Relaxed structures from a DFT study of an As vacancy near the interface of HfO2 on GaAs(110)

They can include metastable forms and reference structures, such as a clean host or a free molecule. Learned potentials proposed many of the starting structures, and made any amorphous part.

A periodic cell (As47Ga48H4Hf39O78, charge -2, net moment 1 μB), relaxed in r2SCAN:
216
Lattice="11.3358 0 0 0 12.0234 0 -0.0142 0.5917 27.5038" pbc="T T T"
Ga 8.218 2.271 0.139
As 1.24 0.107 0.301
As 6.883 4.372 0.293
Ga 2.819 2.058 0.444
As 1.292 4.049 0.426
Ga 8.688 10.382 0.496
Ga 8.484 6.169 0.636
Ga 2.658 10.156 0.584
As 1.282 8.081 0.716
As 7.325 8.329 0.659
Ga 2.616 6.027 0.813
Ga 5.835 0.189 2.19
As 9.8 2.175 2.219
Ga 0.009 0.223 2.416
As 4.28 2.123 2.421
Ga 5.638 4.183 2.443
As 4.294 10.241 2.38
Ga 11.29 4.09 2.483
As 4.293 6.222 2.526
Ga 5.697 8.246 2.54
As 9.92 6.138 2.57
As 9.942 10.254 2.564
Ga 11.227 8.198 2.71
As 7.058 0.152 4.329
As 1.413 0.211 4.436
Ga 8.488 2.153 4.352
As 1.459 4.164 4.422
As 7.063 4.154 4.439
Ga 2.809 10.215 4.403
Ga 2.91 2.149 4.472
Ga 2.821 6.211 4.531
Ga 8.445 6.18 4.539
As 7.084 8.219 4.531
As 1.377 8.218 4.607
Ga 8.532 10.237 4.58
As 9.96 2.214 6.338
Ga 0.008 4.226 6.41
As 4.188 10.117 6.407
Ga 5.653 12.049 6.364
Ga 11.282 12.157 6.445
As 4.293 2.103 6.491
Ga 5.677 4.129 6.488
As 4.269 6.152 6.504
As 9.901 6.228 6.499
Ga 5.696 8.159 6.585
Ga 11.188 8.344 6.592
As 9.7 10.321 6.708
Ga 7.196 12.162 8.262
Ga 8.604 2.113 8.411
As 1.454 4.181 8.392
Ga 2.793 10.2 8.445
Ga 2.824 2.131 8.466
As 7.139 4.153 8.457
Ga 2.836 6.198 8.505
Ga 8.403 6.306 8.475
As 1.391 8.186 8.518
As 7.19 8.453 8.471
As 1.372 12.192 8.488
As 9.868 10.178 10.345
Ga 5.675 12.064 10.32
As 10.055 2.208 10.381
Ga 5.638 4.146 10.409
Ga 0.064 4.233 10.385
As 9.925 6.207 10.436
Ga 5.697 8.186 10.364
As 4.278 2.094 10.451
As 4.265 6.181 10.524
Ga 11.321 8.243 10.545
As 4.175 10.136 10.474
Ga 11.321 12.11 10.566
Ga 8.495 2.257 12.228
As 7.302 12.143 12.185
As 1.552 4.16 12.34
Ga 8.391 6.218 12.341
As 7.039 4.184 12.426
As 7.029 8.233 12.437
Ga 8.658 10.086 12.423
Ga 2.739 10.176 12.508
Ga 2.937 2.099 12.565
As 1.452 8.087 12.568
As 1.391 12.211 12.643
Ga 2.989 6.134 12.656
Ga 5.693 12.073 13.912
As 10.015 2.292 14.207
Ga -0.004 4.451 14.15
As 9.683 6.212 14.409
Ga 11.194 8.173 14.416
As 4.176 10.207 14.42
Ga 5.717 4.148 14.508
Ga 5.693 8.232 14.501
As 4.374 2.045 14.559
Ga 11.162 12.192 14.61
As 9.815 10.169 14.705
As 4.324 6.17 14.781
H 8.986 2.335 15.321
O 1.143 4.986 15.47
O 6.52 11.679 15.588
H 6.618 8.467 15.743
O 7.047 4.118 15.962
O 0.429 7.984 16.334
O 0.104 0.722 16.524
Hf 4.392 11.933 16.593
Hf 8.353 5.6 16.724
Hf 1.582 6.234 16.815
O 8.685 7.901 17.219
O 9.095 3.813 17.31
Hf 10.265 9.072 17.305
O 6.558 6.298 17.435
Hf 7.249 11.601 17.375
O 3.109 1.192 17.47
O 5.885 1.192 17.463
O 2.755 10.754 17.474
Hf 10.418 2.319 17.625
Hf 6.949 2.864 17.618
O 3.256 7.491 17.635
O 8.56 1.302 17.712
O 2.915 4.913 17.719
O 5.398 10.511 17.767
O 8.994 10.652 17.835
O 5.12 3.776 17.856
Hf 4.658 5.949 17.99
O 0.28 5.534 18.082
Hf 1.321 12.191 18.056
O 1.107 2.471 18.21
Hf 3.237 3.021 18.385
Hf 3.729 9.3 18.466
O 8.743 5.949 18.741
O 0.1 10.424 18.664
Hf 7.45 7.57 18.92
O 10.837 0.942 19.138
O 10.649 7.945 19.059
O 5.302 7.763 19.227
O 7.26 11.797 19.494
Hf 10.568 5.944 19.648
Hf 9.336 11.713 19.596
O 7.179 3.227 19.661
O 10.441 3.468 19.686
O 2.174 9.072 19.86
O 7.705 9.272 19.895
O 1.954 0.671 19.988
O 4.372 2.137 20.046
O 4.937 5.23 19.98
O 2.283 3.744 20.061
O 4.224 10.369 20.212
Hf 0.74 2.413 20.433
Hf 0.181 9.164 20.362
Hf 6.297 10.481 20.649
O 7.272 6.818 20.825
Hf 8.8 3.399 20.931
O 8.941 1.258 20.976
Hf 5.552 3.456 20.97
O 0.689 6.384 21.055
O 10.144 10.608 21.078
Hf 3.509 0.589 21.244
O 9.426 5.29 21.238
Hf 5.281 6.799 21.252
O 3.307 7.064 21.449
Hf 2.284 5.164 21.563
O 5.437 12.097 21.628
O 10.061 8.038 21.683
Hf 3.139 9.161 21.737
O 5.304 8.827 21.878
O 0.177 1.28 22.083
O 0.904 3.697 22.114
O 7.237 4.334 22.125
O 4.126 4.275 22.25
O 1.155 8.918 22.229
O 7.554 10.858 22.344
O 2.906 1.866 22.582
Hf 8.192 6.262 22.584
O 3.066 11.054 22.566
O 5.946 2.31 22.709
Hf 9.212 9.573 22.738
Hf 9.681 0.887 22.863
O 9.343 2.988 22.857
Hf 0.217 7.247 23.069
O 5.886 6.501 23.176
O 7.754 8.268 23.34
O 1.8 5.888 23.387
Hf 6.273 12.268 23.417
O 10.007 6.052 23.625
Hf 0.951 2.419 23.747
O 10.046 11.139 23.796
Hf 5.809 8.638 23.916
O 3.542 8.815 23.945
O 7.93 1.134 24.049
Hf 4.239 3.037 23.964
Hf 7.623 3.181 24.019
O 10.271 8.6 24.18
O 5.551 10.593 24.305
O 4.598 0.949 24.491
O 7.826 5.327 24.488
O 10.722 1.445 24.613
Hf 3.417 11.376 24.56
O 1.73 12.443 24.662
O 2.436 3.213 24.829
O 4.024 5.035 24.799
O 0.193 4.217 24.887
O 5.938 3.521 25.015
Hf 5.836 5.672 25.215
O 0.891 7.273 25.168
Hf 2.046 5.249 25.3
O 0.971 9.877 25.322
Hf 9.833 5.09 25.393
Hf 11.315 11.67 25.409
O 5.695 7.611 25.565
Hf 2.556 8.535 25.681
O 8.829 3.377 25.789
Hf 10.734 8.577 26.096
O 3.426 10.313 26.311
O 3.119 6.765 26.427
O 9.736 6.795 26.564
O 10.014 10.43 26.591
H 3.86 2.637 26.789
H 6.406 8.911 26.971
As 7.035 0.711 27.478

A periodic cell (As47Ga48H4Hf39O78, charge -2, net moment 1 μB), relaxed in r2SCAN:
216
Lattice="11.3358 0 0 0 12.0234 0 -0.0142 0.5917 27.5038" pbc="T T T"
As 7.049 0.158 0.059
Ga 8.231 2.304 0.143
As 1.253 0.134 0.31
As 6.902 4.411 0.297
As 1.32 4.083 0.433
Ga 2.838 2.083 0.454
Ga 8.7 10.419 0.529
Ga 8.505 6.209 0.648
Ga 2.675 10.189 0.601
As 1.289 8.118 0.728
As 7.338 8.366 0.672
Ga 2.632 6.065 0.815
As 9.833 2.226 2.186
Ga 5.863 0.236 2.309
Ga 0.031 0.264 2.431
As 4.29 2.163 2.436
Ga 5.65 4.226 2.448
As 4.312 10.293 2.413
Ga 11.308 4.147 2.482
As 4.306 6.267 2.529
Ga 5.703 8.294 2.547
As 9.952 6.207 2.586
As 9.944 10.308 2.613
Ga 11.271 8.276 2.747
Ga 8.518 2.175 4.29
As 1.47 4.208 4.422
As 7.069 4.186 4.441
As 1.427 0.248 4.465
As 7.03 0.249 4.508
Ga 2.92 2.195 4.482
Ga 8.444 6.206 4.53
Ga 2.819 6.27 4.526
As 7.09 8.259 4.545
Ga 2.946 10.33 4.521
As 1.45 8.32 4.637
Ga 8.468 10.315 4.592
As 9.925 2.228 6.299
Ga 0.012 4.211 6.406
Ga 11.302 0.209 6.482
As 4.268 2.237 6.502
Ga 5.63 4.259 6.473
As 9.916 6.221 6.483
As 4.25 6.277 6.502
Ga 5.641 8.309 6.545
As 4.402 10.424 6.534
Ga 11.239 8.298 6.599
As 9.77 10.307 6.669
Ga 6.035 0.518 6.916
Ga 8.168 1.897 8.051
As 7.084 4.145 8.429
As 1.423 4.177 8.401
Ga 2.852 10.211 8.446
Ga 2.85 2.172 8.494
Ga 2.815 6.19 8.506
Ga 8.471 6.17 8.472
As 1.415 8.203 8.518
As 7.09 8.204 8.512
As 1.401 12.203 8.493
Ga 8.203 10.44 8.771
Ga 6.021 11.819 9.832
As 9.807 2.102 10.154
Ga 11.287 4.09 10.331
As 4.39 1.936 10.38
Ga 5.595 4.068 10.391
As 4.233 6.113 10.521
As 9.905 6.13 10.462
Ga 0.025 8.107 10.536
Ga 5.596 8.148 10.453
As 9.972 10.118 10.542
As 4.209 10.16 10.465
Ga 11.291 12.193 10.514
As 7.226 12.111 12.098
Ga 8.462 2.187 12.165
As 1.495 4.057 12.283
As 7.013 4.132 12.406
Ga 8.349 6.169 12.356
Ga 2.985 2.037 12.464
As 7.003 8.194 12.466
Ga 8.56 10.11 12.522
Ga 2.741 10.162 12.464
Ga 2.926 6.053 12.621
As 1.451 8.057 12.567
As 1.369 12.192 12.594
Ga 5.668 12.039 13.87
Ga 11.321 4.404 14.129
As 9.979 2.266 14.157
As 9.675 6.177 14.396
Ga 11.174 8.143 14.403
As 4.129 10.191 14.417
As 4.34 2.005 14.528
Ga 5.691 4.107 14.491
Ga 5.618 8.196 14.503
Ga 11.155 12.195 14.586
As 9.822 10.156 14.703
As 4.268 6.118 14.751
H 8.915 2.303 15.238
O 1.115 4.959 15.455
O 6.517 11.658 15.552
H 6.532 8.422 15.754
O 7.026 4.106 15.952
O 0.411 7.97 16.319
O 0.099 0.721 16.507
Hf 4.373 11.932 16.569
Hf 8.338 5.589 16.711
Hf 1.579 6.219 16.785
O 8.67 7.897 17.204
O 9.09 3.805 17.287
Hf 10.253 9.065 17.3
Hf 7.233 11.591 17.346
O 5.878 1.186 17.429
O 6.545 6.287 17.43
O 3.102 1.19 17.467
O 2.741 10.754 17.467
Hf 10.41 2.313 17.609
Hf 6.938 2.856 17.608
O 3.249 7.488 17.618
O 8.552 1.297 17.699
O 2.905 4.908 17.708
O 5.385 10.51 17.744
O 8.982 10.649 17.821
O 5.108 3.769 17.856
Hf 4.646 5.945 17.989
Hf 1.311 12.191 18.049
O 0.284 5.543 18.073
O 1.096 2.472 18.201
Hf 3.224 3.019 18.382
Hf 3.719 9.299 18.453
O 8.737 5.943 18.727
O 0.091 10.422 18.652
Hf 7.439 7.567 18.908
O 10.825 0.944 19.128
O 10.628 7.947 19.056
O 5.29 7.761 19.218
O 7.244 11.802 19.475
Hf 10.563 5.943 19.635
Hf 9.317 11.72 19.58
O 7.17 3.229 19.653
O 10.432 3.479 19.678
O 2.165 9.076 19.852
O 7.685 9.275 19.875
O 1.943 0.679 19.983
O 4.361 2.146 20.043
O 4.926 5.237 19.975
O 2.27 3.752 20.057
O 4.218 10.371 20.2
Hf 0.727 2.422 20.426
Hf 0.17 9.169 20.355
Hf 6.288 10.489 20.637
O 7.264 6.824 20.817
Hf 8.79 3.41 20.923
O 8.933 1.267 20.969
Hf 5.543 3.465 20.962
O 0.679 6.398 21.047
O 10.132 10.616 21.065
Hf 3.497 0.602 21.242
O 9.421 5.301 21.232
Hf 5.273 6.807 21.25
O 3.299 7.075 21.447
Hf 2.271 5.176 21.559
O 5.427 12.108 21.616
O 10.053 8.053 21.688
Hf 3.133 9.173 21.728
O 5.297 8.836 21.872
O 0.172 1.293 22.081
O 0.892 3.711 22.11
O 7.23 4.348 22.118
O 4.118 4.291 22.245
O 1.148 8.934 22.222
O 7.549 10.872 22.332
O 2.899 1.882 22.582
Hf 8.19 6.278 22.576
O 3.061 11.067 22.563
O 5.938 2.325 22.704
Hf 9.209 9.591 22.737
O 9.335 3 22.848
Hf 9.675 0.903 22.857
Hf 0.212 7.266 23.07
O 5.88 6.518 23.175
O 7.75 8.285 23.33
O 1.789 5.903 23.384
Hf 6.267 12.284 23.403
O 10.003 6.07 23.623
Hf 0.947 2.438 23.745
O 10.043 11.158 23.796
Hf 5.805 8.655 23.911
O 3.539 8.831 23.945
O 7.921 1.149 24.047
Hf 4.235 3.059 23.963
Hf 7.62 3.197 24.016
O 10.264 8.62 24.186
O 5.548 10.612 24.296
O 4.597 0.968 24.488
O 7.822 5.345 24.48
O 10.716 1.466 24.61
Hf 3.415 11.399 24.558
O 1.726 12.466 24.663
O 2.431 3.238 24.825
O 4.022 5.058 24.801
O 0.188 4.242 24.896
O 5.935 3.542 25.012
Hf 5.837 5.694 25.214
O 0.894 7.299 25.169
Hf 2.044 5.275 25.301
O 0.966 9.904 25.325
Hf 9.826 5.114 25.392
Hf 11.311 11.697 25.413
O 5.709 7.634 25.564
Hf 2.556 8.565 25.682
O 8.823 3.396 25.781
Hf 10.735 8.607 26.1
O 3.428 10.343 26.313
O 3.125 6.798 26.425
O 9.743 6.82 26.568
O 10.018 10.461 26.611
H 3.868 2.662 26.788
H 6.421 8.959 26.981

A periodic cell (As47Ga48H4Hf39O78, charge -2, net moment 1 μB), relaxed in r2SCAN:
216
Lattice="11.3358 0 0 0 12.0234 0 -0.0142 0.5917 27.5038" pbc="T T T"
As 7.09 0.126 0.024
Ga 8.269 2.269 0.145
As 1.294 0.112 0.304
As 6.943 4.382 0.3
As 1.361 4.049 0.437
Ga 2.886 2.057 0.477
Ga 8.736 10.4 0.514
Ga 2.714 10.169 0.614
Ga 8.552 6.173 0.668
As 1.324 8.093 0.718
As 7.388 8.333 0.679
Ga 2.663 6.036 0.813
As 9.87 2.188 2.191
Ga 5.97 0.197 2.316
Ga 0.081 0.236 2.428
As 4.358 10.274 2.414
As 4.351 2.105 2.456
Ga 0.04 4.078 2.503
Ga 5.685 4.176 2.451
As 4.351 6.222 2.51
Ga 5.727 8.264 2.537
As 10.006 6.145 2.603
As 10 10.271 2.576
Ga 11.302 8.228 2.735
Ga 8.496 2.081 4.269
As 1.564 4.112 4.444
As 7.098 4.135 4.448
As 1.5 0.212 4.459
Ga 2.869 6.193 4.5
Ga 8.45 6.168 4.514
As 7.116 8.231 4.53
Ga 3.009 10.281 4.546
Ga 8.461 10.324 4.488
As 6.982 0.206 4.559
Ga 3.087 2.091 4.586
As 1.525 8.251 4.589
As 9.958 2.212 6.264
Ga 0.042 4.191 6.373
Ga 0.027 0.209 6.451
Ga 5.634 4.136 6.471
As 4.276 6.188 6.488
As 9.927 6.192 6.462
Ga 11.324 8.211 6.521
Ga 5.601 8.262 6.491
As 9.921 10.233 6.467
As 4.458 10.41 6.549
As 4.503 1.985 6.629
Ga 6.558 0.313 7.941
Ga 8.355 2.081 8.128
Ga 2.861 2.18 8.429
As 1.43 4.181 8.378
As 7.08 4.201 8.444
Ga 2.845 10.183 8.378
Ga 8.367 10.303 8.39
Ga 2.826 6.188 8.474
Ga 8.48 6.205 8.456
As 1.408 8.186 8.502
As 7.054 8.215 8.469
As 1.417 12.201 8.484
As 9.85 2.16 10.195
Ga 5.495 12.123 10.157
Ga 11.311 4.145 10.32
Ga 5.588 4.15 10.414
As 9.893 6.168 10.45
Ga 5.592 8.234 10.444
As 9.895 10.183 10.42
As 4.158 2.158 10.51
As 4.222 6.19 10.507
Ga 11.316 8.161 10.49
As 4.077 10.162 10.497
Ga 11.293 12.212 10.481
As 7.162 12.156 12.062
Ga 8.426 2.226 12.153
As 1.424 4.151 12.32
Ga 8.329 6.201 12.337
As 6.988 4.171 12.422
Ga 8.509 10.136 12.436
As 6.975 8.222 12.452
Ga 2.658 10.193 12.504
Ga 2.841 2.133 12.587
Ga 2.895 6.124 12.602
As 1.376 8.104 12.558
As 1.295 12.229 12.617
Ga 5.641 12.085 13.876
Ga 11.236 4.461 14.144
As 9.917 2.298 14.159
As 9.606 6.231 14.404
Ga 11.116 8.178 14.401
As 4.106 10.23 14.411
Ga 5.653 4.147 14.504
Ga 5.587 8.232 14.495
As 4.311 2.042 14.56
Ga 11.076 12.215 14.6
As 4.223 6.164 14.734
As 9.732 10.183 14.668
H 8.832 2.355 15.212
O 1.053 4.973 15.469
O 6.484 11.693 15.554
H 6.515 8.444 15.736
O 6.995 4.128 15.954
O 0.382 7.994 16.305
O 0.071 0.731 16.505
Hf 4.359 11.94 16.584
Hf 8.309 5.607 16.718
Hf 1.56 6.233 16.784
O 8.646 7.91 17.21
O 9.069 3.819 17.281
Hf 10.232 9.073 17.306
Hf 7.224 11.61 17.345
O 5.86 1.198 17.446
O 6.519 6.306 17.431
O 3.081 1.195 17.471
O 2.728 10.76 17.474
Hf 10.39 2.328 17.621
Hf 6.922 2.868 17.61
O 3.232 7.495 17.629
O 8.531 1.313 17.688
O 2.892 4.913 17.687
O 5.375 10.517 17.742
O 8.975 10.668 17.81
O 5.094 3.784 17.862
Hf 4.63 5.953 18.008
Hf 1.291 12.198 18.049
O 0.279 5.563 18.086
O 1.079 2.475 18.199
Hf 3.211 3.026 18.377
Hf 3.709 9.305 18.461
O 8.721 5.955 18.728
O 0.076 10.427 18.654
Hf 7.422 7.576 18.92
O 10.808 0.944 19.126
O 10.613 7.96 19.052
O 5.28 7.771 19.228
O 7.236 11.801 19.47
Hf 10.548 5.959 19.642
Hf 9.308 11.713 19.59
O 7.161 3.232 19.652
O 10.418 3.475 19.67
O 2.158 9.083 19.855
O 7.694 9.284 19.874
O 1.933 0.681 19.98
O 4.351 2.148 20.038
O 2.261 3.756 20.048
O 4.916 5.243 19.979
O 4.215 10.372 20.204
Hf 0.719 2.424 20.426
Hf 0.166 9.171 20.36
Hf 6.285 10.488 20.644
O 7.256 6.829 20.823
Hf 8.782 3.408 20.926
O 8.927 1.263 20.969
Hf 5.535 3.461 20.965
O 0.675 6.4 21.045
O 10.132 10.617 21.072
Hf 3.492 0.601 21.239
O 9.414 5.299 21.23
Hf 5.267 6.803 21.267
O 3.293 7.077 21.447
Hf 2.267 5.175 21.558
O 5.425 12.108 21.613
O 10.054 8.052 21.685
Hf 3.131 9.173 21.735
O 5.299 8.833 21.874
O 0.171 1.29 22.077
O 0.89 3.707 22.106
O 7.227 4.347 22.119
O 4.115 4.294 22.242
O 1.146 8.932 22.224
O 7.549 10.868 22.329
O 2.899 1.883 22.576
Hf 8.187 6.274 22.582
O 3.061 11.066 22.564
O 5.933 2.322 22.698
Hf 9.211 9.585 22.744
O 9.337 2.997 22.844
Hf 9.678 0.897 22.858
Hf 0.217 7.261 23.073
O 5.881 6.514 23.183
O 7.752 8.28 23.336
O 1.791 5.892 23.382
Hf 6.266 12.283 23.402
O 10.005 6.064 23.619
Hf 0.952 2.432 23.745
O 10.047 11.151 23.796
Hf 5.805 8.65 23.918
O 3.546 8.826 23.941
O 7.923 1.145 24.038
Hf 4.24 3.053 23.963
Hf 7.628 3.192 24.023
O 10.274 8.611 24.188
O 5.551 10.609 24.291
O 4.597 0.963 24.484
O 7.824 5.344 24.484
O 10.723 1.457 24.608
Hf 3.418 11.388 24.562
O 1.735 12.465 24.653
O 2.438 3.227 24.829
O 4.031 5.046 24.796
O 0.195 4.236 24.895
O 5.941 3.533 25.012
Hf 5.843 5.684 25.231
O 0.91 7.291 25.164
Hf 2.055 5.263 25.304
O 0.992 9.897 25.312
Hf 9.833 5.105 25.389
Hf -0.008 11.686 25.41
O 5.708 7.628 25.57
Hf 2.575 8.553 25.69
O 8.837 3.383 25.765
Hf 10.759 8.591 26.101
O 3.453 10.328 26.312
O 3.142 6.778 26.415
O 9.774 6.803 26.57
O 10.048 10.445 26.597
H 3.912 2.65 26.805
H 6.492 8.894 26.973

A periodic cell (As47Ga48H4Hf39O78, charge -1), relaxed in r2SCAN:
216
Lattice="11.3358 0 0 0 12.0234 0 -0.0142 0.5917 27.5038" pbc="T T T"
As 7.046 0.087 0.018
Ga 8.209 2.247 0.139
As 1.246 0.084 0.313
As 6.888 4.349 0.304
As 1.303 4.006 0.444
Ga 2.831 2.026 0.466
Ga 8.688 10.343 0.484
Ga 2.656 10.131 0.587
Ga 8.515 6.124 0.661
As 1.288 8.051 0.715
As 7.335 8.277 0.681
Ga 2.613 5.993 0.81
Ga 5.84 0.144 2.241
As 9.798 2.127 2.257
Ga 0.024 0.198 2.428
As 4.296 10.2 2.389
As 4.291 2.073 2.458
Ga 11.332 4.001 2.516
Ga 5.653 4.131 2.454
As 4.278 6.148 2.541
Ga 5.674 8.183 2.533
As 9.983 10.199 2.524
As 9.964 6.067 2.593
Ga 11.251 8.14 2.707
As 7.066 0.101 4.398
Ga 8.501 2.083 4.399
Ga 2.852 10.198 4.429
As 1.411 0.174 4.477
As 1.45 4.013 4.511
As 7.067 4.091 4.461
Ga 2.785 6.095 4.533
Ga 8.451 6.109 4.524
As 7.09 8.153 4.511
Ga 8.515 10.182 4.452
Ga 3.013 2.034 4.567
As 1.441 8.162 4.578
As 4.251 10.128 6.435
Ga 11.288 0.188 6.496
Ga 5.66 4.062 6.498
Ga 11.254 4.061 6.483
As 4.23 6.07 6.498
As 9.927 6.146 6.477
Ga 5.605 8.088 6.479
As 9.897 10.186 6.467
As 4.462 1.923 6.593
As 9.72 2.083 6.557
Ga 11.319 8.179 6.56
Ga 6.051 11.823 6.673
Ga 8.062 10.433 8.112
As 1.452 4.158 8.394
As 7.053 8.202 8.441
As 1.4 0.183 8.497
Ga 2.884 2.143 8.472
As 7.057 4.231 8.496
Ga 2.821 6.194 8.514
Ga 8.507 6.209 8.467
As 1.437 8.219 8.521
Ga 2.872 10.234 8.468
Ga 8.11 1.996 8.71
Ga 6.134 0.597 10.063
As 9.793 10.265 10.291
As 9.944 2.239 10.388
Ga 0.046 4.224 10.37
Ga 5.626 8.357 10.427
As 4.399 10.477 10.363
As 4.28 2.227 10.48
Ga 5.582 4.3 10.455
As 9.925 6.221 10.455
As 4.231 6.327 10.534
Ga 11.281 8.266 10.465
Ga 11.286 12.212 10.515
As 7.302 12.257 12.224
Ga 8.524 2.335 12.343
As 1.533 4.221 12.322
As 7.026 4.248 12.447
Ga 8.375 6.272 12.362
As 7.022 8.296 12.435
Ga 8.59 10.182 12.418
Ga 2.833 10.313 12.37
As 1.437 8.244 12.487
Ga 2.918 2.165 12.563
Ga 2.929 6.236 12.632
As 1.367 12.265 12.586
Ga 5.649 12.144 13.902
Ga 0.008 4.544 14.146
As 10.074 2.376 14.26
As 9.692 6.294 14.404
Ga 11.203 8.269 14.387
As 4.133 10.271 14.382
Ga 5.68 4.216 14.513
Ga 5.654 8.304 14.49
As 4.329 2.109 14.571
Ga 11.163 12.234 14.597
As 4.281 6.249 14.749
As 9.781 10.235 14.656
H 9.062 2.393 15.39
O 1.184 5.096 15.423
O 6.485 11.728 15.574
H 6.589 8.529 15.724
O 7.025 4.167 15.951
O 0.424 8.059 16.306
O 0.095 0.725 16.511
Hf 4.375 11.967 16.588
Hf 8.339 5.643 16.722
Hf 1.575 6.297 16.82
O 8.671 7.922 17.211
O 9.066 3.848 17.314
Hf 10.252 9.092 17.312
O 6.54 6.334 17.427
Hf 7.236 11.642 17.358
O 3.093 1.216 17.474
O 5.864 1.227 17.461
O 2.736 10.778 17.468
Hf 10.394 2.348 17.615
Hf 6.932 2.901 17.609
O 3.247 7.525 17.639
O 8.536 1.336 17.678
O 2.894 4.952 17.715
O 5.378 10.54 17.749
O 5.099 3.813 17.847
O 8.98 10.68 17.801
O 0.239 5.563 18.036
Hf 4.645 5.976 18.003
Hf 1.305 12.215 18.051
O 1.086 2.491 18.195
Hf 3.216 3.052 18.375
Hf 3.717 9.335 18.466
O 8.725 5.978 18.74
O 0.064 10.447 18.674
Hf 7.436 7.595 18.926
O 10.645 7.96 19.045
O 10.813 0.962 19.12
O 5.293 7.787 19.234
O 7.255 11.808 19.477
Hf 10.555 5.948 19.635
Hf 9.334 11.71 19.586
O 7.164 3.243 19.654
O 10.428 3.49 19.675
O 2.16 9.101 19.86
O 7.715 9.296 19.893
O 1.935 0.689 19.986
O 4.351 2.157 20.039
O 2.26 3.762 20.05
O 4.924 5.248 19.98
O 4.218 10.39 20.21
Hf 0.722 2.425 20.428
Hf 0.167 9.175 20.367
Hf 6.293 10.5 20.644
O 7.26 6.837 20.827
Hf 8.786 3.404 20.926
O 8.936 1.263 20.966
Hf 5.537 3.467 20.966
O 0.676 6.387 21.042
O 10.134 10.62 21.084
Hf 3.499 0.598 21.235
O 9.411 5.298 21.227
Hf 5.269 6.815 21.256
O 3.293 7.076 21.448
Hf 2.273 5.171 21.56
O 5.433 12.115 21.617
O 10.053 8.046 21.678
Hf 3.127 9.173 21.736
O 5.294 8.841 21.879
O 0.166 1.286 22.078
O 0.899 3.699 22.113
O 7.226 4.342 22.12
O 4.11 4.279 22.245
O 1.145 8.921 22.23
O 7.544 10.866 22.339
O 2.897 1.868 22.584
Hf 8.182 6.263 22.581
O 3.063 11.065 22.565
O 5.937 2.319 22.708
Hf 9.2 9.576 22.737
Hf 9.671 0.89 22.856
O 9.328 2.99 22.852
Hf 0.206 7.246 23.063
O 5.873 6.506 23.179
O 7.744 8.272 23.341
O 1.787 5.887 23.385
Hf 6.263 12.274 23.411
O 9.996 6.05 23.62
Hf 0.948 2.414 23.744
O 10.039 11.138 23.795
Hf 5.8 8.644 23.917
O 3.532 8.824 23.944
O 7.919 1.136 24.049
Hf 4.228 3.037 23.96
Hf 7.608 3.181 24.015
O 10.26 8.595 24.179
O 5.546 10.599 24.305
O 4.59 0.95 24.491
O 7.813 5.325 24.487
O 10.717 1.441 24.61
Hf 3.416 11.372 24.561
O 1.723 12.433 24.665
O 2.43 3.205 24.841
O 4.011 5.035 24.789
O 0.185 4.215 24.889
O 5.925 3.524 25.018
Hf 5.823 5.673 25.209
O 0.884 7.266 25.166
Hf 2.035 5.241 25.296
O 0.964 9.866 25.331
Hf 9.82 5.08 25.385
Hf 11.306 11.662 25.402
O 5.676 7.613 25.566
Hf 2.553 8.526 25.677
O 8.815 3.368 25.792
Hf 10.73 8.563 26.09
O 3.42 10.303 26.315
O 3.108 6.749 26.428
O 9.74 6.773 26.573
O 10.003 10.415 26.585
H 3.883 2.609 26.822
H 6.44 8.812 26.975
